Relaxed structures from a DFT study of interstitial O at the 1/2⟨111⟩ edge dislocation in Nb (Im-3m)

They can include metastable forms and reference structures, such as a clean host or a free molecule. Learned potentials proposed many of the starting structures, and made any amorphous part.

The defect in the perfect supercell (Nb216O), relaxed in PBEsol with the first 40 atoms held:
217
Lattice="22.6749 0 0 11.3375 20.8283 4.0084 0 0 8.0168" pbc="T T T"
Nb 17.006 0 0
Nb 16.061 2.314 1.336
Nb 15.117 0 2.672
Nb 17.951 0 2.672
Nb 15.117 13.886 2.672
Nb 17.951 13.886 2.672
Nb 17.006 2.314 4.008
Nb 17.006 11.571 4.008
Nb 14.172 16.2 4.008
Nb 17.006 16.2 4.008
Nb 19.841 16.2 4.008
Nb 16.061 0 5.345
Nb 18.896 0 5.345
Nb 16.061 13.886 5.345
Nb 18.896 13.886 5.345
Nb 10.393 18.514 5.345
Nb 24.565 18.514 5.345
Nb 27.399 18.514 5.345
Nb 30.233 18.514 5.345
Nb 17.951 2.314 6.681
Nb 17.951 11.571 6.681
Nb 12.282 16.2 6.681
Nb 15.117 16.2 6.681
Nb 17.951 16.2 6.681
Nb 20.785 16.2 6.681
Nb 17.006 4.629 8.017
Nb 17.006 9.257 8.017
Nb 17.006 13.886 8.017
Nb 25.509 18.514 8.017
Nb 28.344 18.514 8.017
Nb 31.178 18.514 8.017
Nb 16.061 11.571 9.353
Nb 13.227 16.2 9.353
Nb 16.061 16.2 9.353
Nb 18.896 16.2 9.353
Nb 21.73 16.2 9.353
Nb 23.62 18.514 10.689
Nb 26.454 18.514 10.689
Nb 29.288 18.514 10.689
Nb 32.123 18.514 10.689
Nb 0.004 -0.002 0.003
Nb 4.715 2.302 1.347
Nb 7.531 2.326 1.306
Nb 10.384 2.316 1.324
Nb 13.231 2.308 1.324
Nb 18.893 2.309 1.341
Nb 18.887 6.944 1.349
Nb 1.884 2.307 1.353
Nb 21.726 2.303 1.351
Nb 21.709 6.942 1.376
Nb 24.466 6.945 1.411
Nb 4.5 6.941 1.656
Nb 9.463 4.637 2.605
Nb 12.302 4.618 2.64
Nb 9.467 9.247 2.602
Nb 12.304 9.266 2.639
Nb 12.279 -0.002 2.668
Nb 6.613 4.619 2.654
Nb 15.125 4.624 2.659
Nb 17.949 4.625 2.678
Nb 20.773 4.618 2.696
Nb 23.584 4.616 2.727
Nb 6.613 9.265 2.653
Nb 15.124 9.261 2.66
Nb 17.948 9.26 2.679
Nb 20.774 9.269 2.695
Nb 23.588 9.271 2.725
Nb 20.787 13.89 2.674
Nb 23.626 13.889 2.676
Nb 26.459 13.892 2.675
Nb 3.729 4.577 2.753
Nb 26.405 9.309 2.75
Nb 8.584 6.943 3.902
Nb 2.826 2.314 4.042
Nb 5.667 2.304 4.011
Nb 8.507 2.312 3.976
Nb 11.345 2.307 3.995
Nb 14.175 2.307 3.999
Nb 19.838 2.307 4.017
Nb 22.667 2.308 4.027
Nb 5.668 6.943 4.009
Nb 11.392 6.941 3.952
Nb 14.186 6.942 3.986
Nb 17.006 6.943 4.009
Nb 19.826 6.944 4.032
Nb 8.511 11.572 3.976
Nb 11.345 11.578 3.991
Nb 14.174 11.578 4
Nb 19.837 11.578 4.018
Nb 22.667 11.579 4.023
Nb 25.505 11.574 4.043
Nb 28.345 11.582 4.008
Nb 11.336 16.201 4.006
Nb 22.675 16.201 4.01
Nb 25.511 16.2 4.011
Nb 28.343 16.207 4.007
Nb 31.177 16.2 4.006
Nb 14.176 20.825 4.014
Nb 17.005 20.819 4.009
Nb 25.509 20.825 4.007
Nb 31.178 20.825 4.01
Nb 22.62 6.944 4.066
Nb 25.428 6.943 4.116
Nb 21.733 -0.001 5.349
Nb 7.606 4.577 5.268
Nb 10.424 4.615 5.294
Nb 13.238 4.617 5.323
Nb 16.064 4.625 5.339
Nb 7.608 9.309 5.265
Nb 10.428 9.27 5.292
Nb 13.239 9.268 5.322
Nb 16.062 9.261 5.339
Nb 10.387 13.889 5.341
Nb 13.226 13.89 5.342
Nb 21.734 13.888 5.35
Nb 24.568 13.888 5.35
Nb 27.401 13.892 5.348
Nb 30.23 13.894 5.34
Nb 13.226 18.51 5.347
Nb 16.059 18.509 5.347
Nb 18.892 18.512 5.343
Nb 21.728 18.516 5.345
Nb 1.892 -0.002 5.352
Nb 4.723 4.621 5.365
Nb 18.887 4.624 5.358
Nb 21.708 4.62 5.379
Nb 24.545 4.639 5.416
Nb 24.549 9.249 5.413
Nb 18.886 9.262 5.358
Nb 21.71 9.268 5.378
Nb 27.399 9.267 5.364
Nb 6.837 6.944 6.362
Nb 9.545 6.941 6.607
Nb 12.303 6.943 6.642
Nb 3.802 2.326 6.714
Nb 6.615 2.302 6.673
Nb 9.45 2.307 6.666
Nb 12.286 2.303 6.671
Nb 15.118 2.309 6.675
Nb 20.781 2.308 6.694
Nb 23.627 2.32 6.7
Nb 15.124 6.942 6.669
Nb 17.947 6.943 6.688
Nb 20.766 6.944 6.713
Nb 23.59 6.946 6.733
Nb 6.622 11.585 6.672
Nb 9.453 11.579 6.665
Nb 12.287 11.583 6.667
Nb 15.119 11.577 6.676
Nb 20.781 11.577 6.693
Nb 23.627 11.569 6.694
Nb 26.48 11.56 6.713
Nb 9.449 16.204 6.679
Nb 23.622 16.198 6.681
Nb 26.457 16.201 6.683
Nb 29.291 16.205 6.678
Nb 12.288 20.825 6.685
Nb 15.12 20.82 6.686
Nb 17.949 20.823 6.678
Nb 20.781 20.826 6.676
Nb 32.124 20.824 6.683
Nb 3.813 6.945 6.772
Nb 8.496 -0.002 8.015
Nb 11.332 -0.001 8.014
Nb 8.526 4.621 7.965
Nb 11.354 4.619 7.985
Nb 14.183 4.621 8
Nb 19.829 4.621 8.035
Nb 5.667 4.686 8.02
O 5.669 6.943 8.017
Nb 5.67 9.2 8.015
Nb 8.527 9.263 7.96
Nb 11.357 9.265 7.983
Nb 14.182 9.265 7.999
Nb 19.829 9.265 8.034
Nb 22.658 9.267 8.05
Nb 8.499 13.89 8.013
Nb 11.333 13.887 8.014
Nb 14.172 13.889 8.015
Nb 19.84 13.889 8.018
Nb 22.68 13.886 8.02
Nb 25.516 13.887 8.02
Nb 28.345 13.895 8.017
Nb 11.339 18.514 8.019
Nb 14.173 18.514 8.02
Nb 17.006 18.507 8.018
Nb 19.839 18.514 8.015
Nb 22.674 18.513 8.016
Nb 2.81 4.623 8.075
Nb 22.654 4.621 8.052
Nb 25.486 9.264 8.069
Nb 7.525 6.941 9.263
Nb 10.422 6.94 9.302
Nb 13.246 6.942 9.322
Nb 16.065 6.942 9.346
Nb 7.535 11.559 9.321
Nb 10.386 11.566 9.334
Nb 13.231 11.577 9.341
Nb 21.723 20.825 9.35
Nb 18.894 11.576 9.359
Nb 21.726 11.583 9.364
Nb 24.562 11.579 9.369
Nb 27.397 11.584 9.362
Nb 10.39 16.199 9.352
Nb 24.563 16.201 9.355
Nb 27.397 16.206 9.354
Nb 30.232 16.202 9.352
Nb 16.061 20.822 9.359
Nb 18.89 20.821 9.351
Nb 24.563 20.824 9.351
Nb 9.445 13.888 10.683
Nb 12.28 13.887 10.685
Nb 29.289 13.892 10.684
Nb 12.284 18.515 10.69
Nb 15.118 18.512 10.69
Nb 17.953 18.508 10.688
Nb 20.787 18.512 10.688
